{"formula": "α-cristobalite SiO2(101) with 2.4 -OSi(CH3)3 nm⁻² and 2.4 OH nm⁻²", "case": "etch step (*O)Si(CH3)3 + HF(g) + HF(g) → (*O)SiF(CH3)2 + CH4(g) + HF(g) (HF replacing CH3, with a second HF as the proton's relay), 1.63 nm² slab cell", "xc": "r²SCAN+rVV10", "remark": "not checked against measurements; a better way to the gas may need less", "desorption energy (E_des) of both product molecules [eV]": 0.50}